gaseous MgCpH (name: (cyclopentadienyl)hydridomagnesium) was studied in binary-encounter-Bethe (BEB) theory on Hartree-Fock orbitals with an ωB97M-V threshold (remark: not checked against measurements), where its maximum total electron ionization cross section σ_max equals 13.7 Å² and its incident electron energy at maximum ionization cross section equals 67 eV.

Within r2SCAN, an In atom (with a share of the trapped electrons; neighbours O at 2.11, 2.12 and 2.21 Å; nearest metal Zn at 2.66 Å; 4.05 Å from the defect) at interstitial H (charge -1; as a hydroxyl; nearest metals Zn at 2.5 Å, Zn at 2.6 Å, In at 2.6 Å, In at 2.8 Å and Ga at 2.8 Å) in a-In–Ga–Zn–O with cation ratio In:Ga:Zn = 2:1:1 (remark: not checked against measurements; a learned potential made the glass; metals trap two of the electrons, and in HSE06 such forms are almost never as stable as charge +1; includes a lasting rearrangement of the glass; without the cell's charged background, about 0.2 eV higher per unit of positive charge; with the core hole its sign may differ) is found to have a ΔEB(In 1s, initial state) with respect to the pristine-film In average of 0.35 eV and an initial-state In 1s core-level binding energy shift relative to the same atom in the defect-free structure of 0.38 eV.

Within ωB97X-D3(BJ), gaseous Ru(allyl)2(CO) (name: bis(allyl)(carbonyl)ruthenium) is found to have a zero-point energy of 4.119 eV.

The point defect Ni_i in wurtzite cadmium sulphide [P6_3mc] was studied in G0W0 from r²SCAN + r²SCAN+rVV10 relaxation energies (remark: a lower state may be missing; less sure for a partly filled d or f shell; not converged with the cell's size; not checked against measurements), where its (+1/0) thermodynamic transition level above the valence band edge equals 2.35 eV.

The reaction Si-N + NH3 → Si-NH2 + H-N of one molecule with one Si-N bond in Si-rich hydrogenated amorphous silicon nitride (a-SiN:H, 13 at.% H, Si52N56H16 supercell) (at one 1.83 Å bond picked for a low product, with the attacked Si bonded to 3 N and 1 Si, and the leaving N to 3 Si at angles of 114° and 125° to the bond) was studied in transition-state theory on r²SCAN+rVV10 (remark: not checked against measurements; the glass is a bond-switching model; may be several orders of magnitude too high; no tunnelling or back reaction), where its log10 rate coefficient (s⁻¹, molecule already at the bond, 25 °C) equals -6.4 and its log10 of the number of reactions per bond per second at 25 °C when equilibrated with the gas at 1 bar equals -7.0.

An O atom (bonded to 1 In and 3 Zn; 3.40 Å from the defect) at an O vacancy (charge +2; the missing O was bonded to 2 In and 2 Zn; nearest metals In at 2.2 Å, Zn at 2.5 Å, Zn at 2.5 Å, In at 2.7 Å and In at 3.2 Å) in amorphous In-Zn-O with In:Zn = 1:3 was studied in LAK on r²SCAN geometries (remark: such values missed their lab check; a learned potential made the glass), where its ¹⁷O quadrupole coupling C_Q (eQV_zz/h) equals 3.90 MHz.

The etch step (*O)3Si(OH) + HF(g) → (*O)3SiF + H2O(g) (HF replacing OH) on amorphous SiO2 with 2.1 OSiMe3 and 2.1 OH per nm² (at the Si that starts bonded to O at 1.60, O at 1.61, O at 1.62 and O at 1.65 Å, whose 1.62 Å bond breaks, 1.45 nm² cell) was studied in transition-state theory on HSE06-D3(BJ)//r²SCAN+rVV10 with a ωB97M-V cluster correction (remark: r2SCAN+rVV10 missed its lab check on barriers; one patch of a glass that a learned potential made; one site of one small amorphous model), where its log10 of the reaction rate per free site in s⁻¹ from the gas phase at 1 Torr and 25 °C equals -10.1, its log10 of the reaction rate per free site in s⁻¹ from the gas phase at 1 Torr and 250 °C equals -4.8, its log10 of the reaction rate per free site in s⁻¹ from the gas phase at 1 Torr and 600 °C equals -2.0, its base-10 logarithm of the first-order rate constant in s⁻¹ for reaction of the adsorbed reactant at 25 °C equals -7.1, its base-10 logarithm of the first-order rate constant in s⁻¹ for reaction of the adsorbed reactant at 250 °C equals 1.1 and its base-10 logarithm of the first-order rate constant in s⁻¹ for reaction of the adsorbed reactant at 600 °C equals 5.5.

gaseous RhF3⁺ (doublet, cation of: rhodium trifluoride) was studied in ωB97X-D3(BJ) (remark: a ground state's spin is unsure), where its zero-point energy equals 0.176 eV.

layered-hexagonal ZnO with zero layer buckling imposed (εxx = εyy = -2% referred to the wurtzite phase's (0001) plane) was studied in HSE06 on r²SCAN+rVV10 geometries (remark: not checked against measurements), where its energy difference from the wurtzite film, E − E_film(wurtzite) equals 411.2 meV per formula unit.

La2Zn3Ge6 [Cmcm] (r2SCAN-optimized geometry with lattice parameters c < a < b) was studied in r²SCAN + SOC + Boltzmann transport with a constant relaxation time (remark: the same calculation in r2SCAN missed its lab check on Hall coefficients for a constant mean free path; so anisotropic that a polycrystal's value can lie far from the mean), where its low-field Hall coefficient R0 for H ∥ a at T = 295 K equals -10.0 ×10⁻¹⁰ m³/C, its ordinary Hall coefficient for B ∥ b and ωcτ ≪ 1 at 295 K (RH < 0 for electrons) equals 11.8 ×10⁻¹⁰ m³/C, its low-field ordinary Hall coefficient RH at 295 K for B ∥ c equals -19.0 ×10⁻¹⁰ m³/C and its direction-averaged ordinary low-field Hall coefficient RH at 295 K (negative for electrons) equals -5.74 ×10⁻¹⁰ m³/C.

Within r2SCAN, GaN:Zn (P6₃mc) with [Zn] = 6.1×10²⁰ cm⁻³ (1.39% of Ga sites) (periodic dopants in charge state q = 0, undoped lattice parameters from r2SCAN, w/o SOC) (remark: not checked against measurements) is found to have an energy of the lowest VBM-derived level in the doped crystal relative to the undoped VBM of -0.176 eV, a VBM spectral weight (lowest split component) of 17 %, a change in energy with doping of the next-to-lowest level arising from valence band edge splitting of 0.096 eV and a spectral weight of the second-lowest sublevel of the split valence band edge of 80 %.

Al(CH3)ClF adspecies on the Al termination of Al3Ta(110) was studied in r²SCAN+rVV10//rev-vdW-DF2 (remark: the same calculation in rev-vdW-DF2 missed its lab check on binding energies), where its ΔG_ads (harmonic approximation, 200 °C, 10 Pa) equals -0.92 eV, its ΔG_ads (harmonic approximation, 300 °C, 10 Pa) equals -0.65 eV and its ΔG_ads (harmonic approximation, 400 °C, 10 Pa) equals -0.39 eV.

Within ωB97M-V//ωB97X-D3(BJ), gaseous SiFCl3 (name: trichlorofluorosilane) (remark: not checked against measurements) is found to have a negative-ion vertical detachment energy of 2.75 eV.

A Zn atom (bonded to 4 O; 3.12 Å from the defect) at an O vacancy holding one H (charge -1; as H on metal; the missing O was bonded to 4 Zn; nearest metals Zn at 1.8 Å, Zn at 1.9 Å, Zn at 2.1 Å, Zn at 2.7 Å and Zn at 3.1 Å) in amorphous In-Zn-O with In:Zn = 1:5 was studied in LAK on r²SCAN geometries (remark: such values missed their lab check; a learned potential made the glass; it may ionize in a larger cell; metals trap two of the electrons, and in HSE06 such forms are almost never as stable as charge +1), where its C_Q(⁶⁷Zn) equals 14.6 MHz.

The point defect O_i in elemental silver (Ag) [Fm-3m] (p(H2O) = p(H2) = 1 bar, assuming no compound formation) was studied in r²SCAN+rVV10 on rescaled r²SCAN geometries (remark: the same calculation in r2SCAN missed its lab check on heats of solution), where its log₁₀ solubility of O (O/host atomic ratio) at 100 °C equals -32.8, its log₁₀ solubility of O (O/host atomic ratio) at 400 °C equals -19.0 and its log₁₀ solubility of O (O/host atomic ratio) at 800 °C equals -12.4.

Within PBE0-D3(BJ)//ωB97X-D3(BJ), dissociative electron attachment to gas-phase AlH2(CF3) yielding AlH(CF3)⁻ + H (remark: not checked against measurements) is found to have a thermodynamic threshold energy at 0 K of 1.64 eV.